First-principles data

crystal, case, theory, height of Ta above the clean surface's top atoms [Å], displacement of Ta from the lattice site [Å], distance from Ta to the nearest Si [Å], distance from Ta to the nearest Ti [Å], Bader charge of Ta [e], largest displacement of a host atom [Å]
tantalum replacing one silicon atom 0.5 Å beneath the C54-phase TiSi2(131) surface terminated by silicon and titanium, axes chosen so that a < b < c, rev-vdW-DF2, -0.47, 0.31, 2.54, 2.66, 0.43, 0.29